Computed values

Q: What does dielectric-dependent PBE0 give for GaN covered by a-Al0.9Sn0.1O0.94N0.4 (remark: a learned potential made the glass)?
A: The calculated insulator band gap is 4.39 eV.

Q: What does dielectric-dependent PBE0 give for GaN covered by a-Nb0.8Sc0.2O2.3 (remark: a learned potential made the glass)?
A: The calculated insulator band gap is 5.28 eV.